gas-phase dissociative ionization e⁻ + As(NH2)(OtBu)2 → As(OtBu)2⁺ + NH2 + 2 e⁻ by B2GP-PLYP-D3(BJ)//ωB97X-D3(BJ) (remark: not checked against measurements) => thermochemical threshold energy at 0 K 9.31 eV
Ti-terminated TiN(111) slab, bare, etch step CH3F(g) → CH3 (on 3 Ti) + F (on 3 Ti) (CH3F breaking its C-F bond), lateral cell area of 0.93 nm² by rev-vdW-DF2//r2SCAN+rVV10 (remark: not checked against measurements; its electronic state is in doubt; r2SCAN+rVV10's magnetism here may be an artefact) => adsorption energy before reaction (negative if bound) -0.42 eV, reaction energy (from the separated reactants to the product) -4.50 eV
substitutional niobium impurity on a host site 2.2 Å below the stepped (211) face of iridium by RPBE on rescaled rev-vdW-DF2 geometries (remark: the same calculation in rev-vdW-DF2 missed its lab check on pure metals) => substitution energy (Nb taken from solid Nb, Ir returned to solid Ir) -2.26 eV, segregation energy (from the like site 4.6 Å deep, negative if this site is favored) -0.46 eV
monoclinic HfO2 [P21/c], In on Hf's site next to Nb on Hf's site, net spin 0 μB at charge 0 and 1 μB at charge -1 by DD-r2SCAN => mass-weighted displacement ΔQ between the charge states (0/-1) 1.34 amu^½ Å, largest displacement of an atom between the charge states (0/-1) 0.11 Å
clean (101)-oriented anatase-type TiO2 surface, C atom (bonded to O and W; one of 6 alike) of intact adsorbed W(CO)6, coverage = 0.86/nm2 by r2SCAN+rVV10 => bond length C-O 1.14 Å, bond length C-W 2.06 Å, height above the adsorbate-free surface's top heavy atom 4.5 Å
quartz (silica) [P3_221], Ga_Si–N_O center, charge-state-specific ground-state geometry by DD-r2SCAN (remark: depends on the cell's size; not checked against measurements) => relaxation volume (charge +1, Fermi level at the valence band top) -1.5 Å³, relaxation volume (charge +1, Fermi level at the conduction band bottom) 19.1 Å³
Sn4 cluster on freestanding monolayer MoS2 with one in 16 top S atoms missing, without surface reaction by HSE06+D3(BJ)//r2SCAN+rVV10 (remark: the same calculation in r2SCAN+rVV10 missed its lab check; the flat form isn't level) => energy of the heaped or upright form less the flat-lying form 0.33 eV
Sc_Ta defect at a depth of 3.7 Å in N-terminated ε-TaN(10-11) by rev-vdW-DF2 => height of Sc above the clean surface's top atoms -3.69 Å, displacement of Sc from the lattice site 0.00 Å, distance from Sc to the nearest N 2.18 Å, distance from Sc to the nearest Ta 2.92 Å, Bader charge of Sc 1.63 e, largest displacement of a host atom 0.08 Å
amorphous MgAl2O4, reaction Al-O + HF → Al-F + H-O of one molecule with one Al-O bond, at one 1.84 Å bond picked for a low transition state, with the attacked Al bonded to 5 O, and the leaving O to 2 Al and 1 Mg at angles of 94° and 141° to the bond by transition-state theory on r2SCAN+rVV10 (remark: not checked against measurements; a learned potential made the glass; the attacked bond doesn't fully break; no tunnelling or back reaction) => log10 of the prefactor in s⁻¹ (including the zero-point term, 25 °C) 13.2, log10 of the prefactor in s⁻¹ (including the zero-point term, 400 °C) 13.2, log10 of the prefactor in s⁻¹ (including the zero-point term, 900 °C) 13.2
hexagonal lanthana, Al_La–Hf_La center, charge +1, C1 but nearly Cs symmetry, local vibrational mode: the highest of 5, mainly a stretch of O-Al by r²SCAN => share of the mode's kinetic energy (on an O 1.81 Å from the defect's Al, the highest in share of 3 such) 0.66, share of the mode's kinetic energy (on the defect's Al) 0.14, share of the mode's kinetic energy (on an O 1.81 Å from the defect's Al, the 2nd highest in share of 3 such) 0.05, share of the mode's kinetic energy (on an O 1.81 Å from the defect's Al, the 3rd highest in share of 3 such) 0.04, share of the mode's kinetic energy (on a nearby O, the higher in share of 2 such) 0.02, share of the mode's kinetic energy (on a nearby O, the lower in share of 2 such) 0.02
β-gallium(III) oxide [C2/m], F_O–Li_Ga center, charge +1, spin 1, on the Ga site with 4 O at a mean 1.84 Å and the O site with 3 Ga at a mean 1.91 Å, about Cs symmetry, nucleus: Ga with 6 O at 1.93 to 2.07 Å, 2.01 Å from the atom with the most spin, mean of 2 alike by r2SCAN on HSE06 geometries (remark: the sign means little, as η is near 1) => quadrupole coupling eQVzz/h of ⁶⁹Ga 10.1 MHz
bare Ru(0001) surface, band of the symmetric Ru-C stretch of CH2 bonded to three Ru (one mode per cell) at the reacting site after the step Me* → CH2* + H* (earlier: Me is adsorbed alone), lateral cell size 1.0 nm² by rev-vdW-DF2 (remark: the product may have lower forms) => mean length of the stretching bonds 2.083 Å
the reaction Al(CH2CHCH2)I2* → Al(CH2CHCH2)I* + I* on Al-terminated Ni2Al3(10-11) by optB88-vdW//rev-vdW-DF2 (remark: this method puts whole depositions too far uphill) => reaction energy (each species adsorbed separately) -0.32 eV
amorphous In-Zn-O with In:Zn = 2:1, O atom (bonded to 2 In and 2 Zn; 2.81 Å from the defect) at two interstitial H from a split H2 (charge 0; as one H on metal and a hydroxyl; the metals nearest to either H are Zn at 1.7 Å, In at 2.1 Å, In at 2.6 Å, In at 2.8 Å and In at 2.9 Å) by LAK on r2SCAN geometries (remark: such values missed their lab check; a learned potential made the glass) => quadrupole coupling C_Q of ¹⁷O 2.57 MHz
hydroxyl-terminated α-Al2O3(0001) at a bridging OH coverage of 15.3 nm⁻², Si atom (in a molecule with no bond to the surface; bonded to O and 3 C) of intact adsorbed SiMe3(OEt), coverage = 0.73/nm2 by HSE06 ΔSCF on r2SCAN+rVV10 geometries (remark: its lab check passed, but had no case like this) => core-level Si 2p3/2 binding energy (from the vacuum level of the adsorbate-free surface, calibrated to one measured line) 105.74 eV
silicon-I, S_Si–N_i center, charge-state-specific ground-state geometry by DD-r2SCAN => relaxation volume (charge +1, Fermi level at the valence band top) 10.6 Å³, relaxation volume (charge +1, Fermi level at the conduction band bottom) 7.9 Å³, slope of the formation energy with tensile biaxial strain in the (001) plane (charge +1, Fermi level at the valence band top, minimum over orientations) -123 meV/%, slope of the formation energy with tensile biaxial strain in the (001) plane (charge +1, Fermi level at the valence band top, maximum over orientations) -2 meV/%, slope of the formation energy with tensile strain under uniaxial stress along [110] (charge +1, Fermi level at the valence band top, minimum over orientations) -133 meV/%, slope of the formation energy with tensile strain under uniaxial stress along [110] (charge +1, Fermi level at the valence band top, maximum over orientations) 31 meV/%
BaTiO3 (perovskite, 8 f.u.) with 1 In-for-Ti and 1 Nb-for-Ti substitutions, most favorable arrangement found, cell and ions relaxed, space group Cm (No. 8), referred to pseudo-cubic axes a ≤ b ≤ c by LDA (remark: not checked against measurements) => lattice constant a 3.978 Å, lattice constant b 3.978 Å, lattice constant c 4.022 Å, volume per formula unit 63.65 Å³, mean bond angle at the anions that join octahedra 174.2 degrees, largest deviation of a cell angle from 90° 0.1 degrees
zinc-blende indium phosphide [F-43m], N_P–P_In center, charge 0, atom: P with 3 P at 2.26 Å, part of the defect by r²SCAN => Bader charge of P (ground state) 0.12 e, change in the Bader charge of P (from the perfect crystal) 0.94 e
rock-salt-structured MgO with Mg-site Be substitution (6 in 16 f.u.), single SQS realization, relaxed to zero stress then held at constant strain, P1 symmetry, a ≤ b ≤ c in the pseudocubic frame, monodomain state at 0 K by PBEsol (remark: the same calculation in r2SCAN+rVV10 missed its lab check; the rock-salt cell is probably only metastable; the rock-salt cell is far from its ideal form; r2SCAN+rVV10 misses the rise in permittivity seen in real (Be,Mg)O films) => lowest principal static permittivity 6.53, middle principal static permittivity 7.91, highest principal static permittivity 16.5
gaseous FeH(CO), name: carbonylhydridoiron by binary-encounter-Bethe (BEB) theory on G0W0 levels//ωB97X-D3(BJ) (remark: not checked against measurements) => peak total electron-impact ionization cross section 7.73 Å², electron energy at the peak of the ionization cross section 90 eV
Ta2N [P-31m], V migration by the vacancy mechanism, on Ta's site, paired with a vacancy of Ta by PBEsol on r2SCAN geometries (remark: not checked against measurements; activation energies built on it missed their lab check) => migration barrier (within the (001) plane) 3.57 eV, upper bound on the migration barrier (in all three dimensions) 3.89 eV, top of the highest hop in which the guest moves (above the lowest guest-vacancy pair) 3.10 eV
second transition state for W–O bond cleavage in WO2(OH)-OWO2OH (WO3 cluster model) by NH3 in aqueous solution, 3 further explicit waters, etchant at 1 mol/L, a path on which the metal first binds the new group; at this point: W-O breaks by B3LYP-D4/C-PCM => W-O distance (bond to the leaving group) 2.925 Å, magnitude of the imaginary frequency 57 cm-1
the reaction (CH3)3CNH2* → CH3C(CH2)(CH3)NH2* + H* on Rh(111) precovered with 3.0 PF3 per nm², 1.01 nm² cell by harmonic transition-state theory on r2SCAN+rVV10//rev-vdW-DF2 (remark: the same calculation in rev-vdW-DF2 missed its lab check on clean surfaces' barriers; the slab's lower magnetic state isn't used; may be too fast, as any rise to the separated fragments isn't counted) => log10 of the forward rate constant in s⁻¹ (200 °C) 5.2, log10 of the forward rate constant in s⁻¹ (300 °C) 6.4, log10 of the forward rate constant in s⁻¹ (400 °C) 7.3
interstitial F at the coincidence interface of NiAl(110) with two sheets of graphene, one solute atom per 1.04 nm², matched at 9:20 surface cells, rotated by 30°, graphene strained by 0.8% and -1.2% by RPBE+D4 (remark: the same calculation in r2SCAN missed its lab check; an idealized interface, with no sites tried inside the graphene) => Rice-Wang change in the work of separation per solute atom (negative if embrittling) (solute on the graphene fracture surface) 2.56 eV